DFT results

[r2SCAN] Sr2ReTcO6 (R-3, No. 148): largest atomic moment = 1.42 μB, magnetisation = 0.00 T
[r2SCAN] Gd4Th3O12 (P-1, No. 2): calculated band gap = 3.9 eV
[r²SCAN+rVV10] Cs2Na2SiSe4 (Ibam, No. 72): volume = 32 Å³/atom
[PBE] Sc2MgGa2 (P4/mbm, No. 127): density = 4.18 g/cm³, energy above competing phases = -17 meV/atom, cohesive energy = 3.51 eV/atom, states at Fermi level = 0.75 per eV per atom
[r²SCAN+rVV10] CaCuAs (P6_3/mmc, No. 194): volume = 20 Å³/atom
[r2SCAN] Nowotny–Juza LiCdP: volume = 19 Å³/atom
[the RPA on the volume (on PBEsol's orbitals)] Li4SrP2 (R-3m): volume by the RPA = 17.57 Å³ per atom
[r²SCAN+rVV10] Cs2GaSnBr6 (R3m, No. 160): volume = 35 Å³/atom